DFT results

* Cd6S2Se3Te (Pm), uniaxial strain ∥ [001]: +1.6%: DFT (PBEsol) (remark: doubtful: the gap is so narrow that the bands may be inverted) mh* (harmonic average over directions) 0.150 m_0
* rutile tin(IV) oxide, (100)-plane biaxial strain: -1.5%: AM05 mh* (harmonic average over directions) 1.603 m_0, strain-induced change in total energy 4.771 meV/atom, mean in-plane normal stress in the tension-positive convention -3.995 GPa
* C4Br4S3 (P-1), (010)-plane biaxial strain: +0.75%: r2SCAN+D3(BJ)-ATM (remark: doubtful) mh* (harmonic average over directions) 2.852 m_0
* dreyerite (bismuth orthovanadate): DFT (r2SCAN) mh* (harmonic average over directions) 0.770 m_0
* ZrSnPtS6 (P3m1): LAK mh* (harmonic average over directions) 1.434 m_0
* ZnLuAlTe4 (I-4): DFT (PBEsol) mh* (harmonic average over directions) 1.501 m_0, VRH shear modulus G 7.48 GPa, E_VRH 20.44 GPa, elastic constant C11 37.46 GPa, elastic constant C12 16.51 GPa
* β-tridymite SiO2 (P63/mmc), +3.6% shear strain between [1-100] and [0001]: DFT (PBEsol) (remark: doubtful) mh* (harmonic average over directions) 1.459 m_0
* C2HgN2Se2 (C2/m), pressurized to 1 GPa: r2SCAN+D3(BJ) mh* (harmonic average over directions) 0.884 m_0
* KScSeTe (R3m): DFT (PBEsol) mh* (harmonic average over directions) 0.300 m_0
* zirconium orthogermanate (P4/nbm): DFT (PBEsol) (remark: doubtful) mh* (harmonic average over directions) 2.774 m_0
* ordered Mg0.5Zn0.5S (P3m1): PBEsol+D3(BJ) mh* (harmonic average over directions) 0.518 m_0
* oxygen (Pnnm): r2SCAN+D3(BJ) (remark: doubtful) mh* (harmonic average over directions) 4.385 m_0
* MgCdZn2O4 (Cmmm): vdW-DF-cx (remark: doubtful) mh* (harmonic average over directions) 0.822 m_0
* YCuSn2S4 (P2/m): DFT (PBEsol) (remark: doubtful: the gap is so narrow that the bands may be inverted) mh* (harmonic average over directions) 0.350 m_0
* ZrTiPd2Si2 (R3m), (11-20) biaxial strain, ε∥ = +2.4%, ε⊥ = 0: DFT (r2SCAN) mh* (harmonic average over directions) 0.685 m_0, median optical excitation energy 2.711 eV, strain-induced change in total energy 20.73 meV/atom, mean in-plane normal stress in the tension-positive convention 7.517 GPa
* InAl5As4P2 (P3m1): SCAN mh* (harmonic average over directions) 0.339 m_0